- amorphous Ru₄₆W₂₈N₂₆ with one Ru atom replaced by Pt, mean over sites: RPBE on r2SCAN geometries (remark: not checked against measurements; a learned potential made the glass; only 1 site gave a value; sites were chosen for an easy hop of the host's atom) solute–vacancy binding energy for an adjacent Ru vacancy (positive = attraction) 0.08 eV
- Q³ α-cristobalite SiO₂(101) surface (4.9 SiOH nm⁻²), band of the O-H stretch of weakly hydrogen-bonded OH bonded to Si (the higher in wavenumber of 2 such; one mode per cell) at the reacting site after the step O-H* + BCl3 → O-BCl2* + HCl, 1.6 nm² cell: PBEsol (remark: the product may have lower forms) d_avg of the bonds involved in the stretching mode 0.978 Å
- β-Si₃N₄, Tc dopant on a Si site, net spin 2 μB at charge -5 and 1 μB at charge -6: HSE06 (remark: an unsure charge correction; such values missed their lab check) full width at half maximum of the emission band at 0 K for hole capture at charge -6 0.53 eV
- w-AlN, Na dopant on an Al site, charge 0, spin 1, about Cs symmetry, nucleus: N with 3 Al at 1.81 to 1.82 Å and 1 Na at 2.15 Å, 3.6 Å from the atom with the most spin: HSE06 isotropic part of the nitrogen-14 hyperfine tensor 1.17 MHz, dipolar hyperfine coupling T of ¹⁴N (A∥ = A_iso + 2T) 1.50 MHz, e²Qq/h (¹⁴N) -0.40 MHz, electric field gradient asymmetry parameter 0.19, Voronoi atomic spin population ρ 0.062 electrons, s-orbital spin population in the atom's PAW sphere 0.002 electrons
- reaction Mo(PhEt)2* → Mo(PhEt)* + PhEt* on Mo(321) precovered with 0.6 PhEt per nm², 1.67 nm² cell, PhEt: ethylbenzene: harmonic transition-state theory on rev-vdW-DF2 (remark: this method missed its lab check on clean surfaces' barriers; an adsorbate's ring lies on the surface, and has nearly left its metal; may be too fast, as any rise to the separated fragments isn't counted) log10 of the forward rate coefficient in s⁻¹ at 200 °C 8.7, log10 of the forward rate coefficient in s⁻¹ at 300 °C 9.5, log10 of the forward rate coefficient in s⁻¹ at 400 °C 10.1
- In-site vacancy near the interface of Al₂O₃ atop In-terminated InP(001), 0.2 Å into the InP from interface 1, the upper cation-terminated (001) face of InP against Al2O3, at a site bonded to 3 O + 2 P: HSE06 (remark: one site in one model; shallow levels aren't counted; the defect moves or rebonds away from this site; includes a wider rearrangement of the stack) stable charge state q at E_F = E_V (InP) 3 e, charge state with the lowest formation energy for E_F at the CBM of InP -3 e
- InN(0001)-(2×2)-In_ad, clean surface, reaction Ga(CH3)3(g) → Ga(CH3)2* + CH3* (dissociative adsorption; Ga(CH3)2 goes to the In adatom and CH3 to the In rest atom) at an adatom and the nearest rest atom (bare In and bare In), 1.30 nm² cell: HSE06-D3(BJ)//r2SCAN+rVV10 (remark: not checked against measurements) reaction energy relative to the separated reactants -1.44 eV
- Ti at the Rh(111)/TiN(001) coincidence interface, most stable site, one solute atom per 1.00 nm², matched at 16:11 surface cells, rotated by 4.3°, TiN strained by 2.4% and -0.8%: r2SCAN (remark: an idealized interface, with no sites tried inside the TiN) distance from the Ti solute to the nearest Rh atom 2.58 Å, Bader charge of the Ti solute 1.56 e, Hirshfeld magnetic moment of the Ti solute 0.00 μB, V_Vor(Ti solute) 13.9 Å³